DFT results

Calculations on Sn on Si's site near the interface of SiO2 on Si0.75Ge0.25(001) strained to Si (1.1 Å from interface 1 in a-SiO₂, coordinated by 4 O) with HSE06 (remark: one site in one model; a metastable level; this method missed its lab check; includes rebonding) yield a vertical transition level relative to the valence band maximum of Si₀.₇₅Ge₀.₂₅, q = -2 → -1 of 0.29 eV, a reorganisation energy released in charge state -1 after vertical charge transition from -2 of 0.33 eV and a 1D configuration coordinate offset ΔQ, charge states -1/-2 of 12.2 amu^½ Å.